Simulation summary

| formula | space group | case | theory | calculated band gap [eV] | experiment |
|---|---|---|---|---|---|
| Sb2SO6 | Ccce | - | LDA | 1.6 | - |
| ZrO2 (zirconia) | No. 137 | - | rSCAN | 4.6 | band gap 5.8 eV (tetragonal) |
| CH4N2Se | Pmc21 | at 3 GPa | DD-r²SCANH | 4.9 | - |
| Mo6MnFeAl4C4 | No. 8 | uniaxial strain ε = +0.8% along [010] | HISS | 0.0 | - |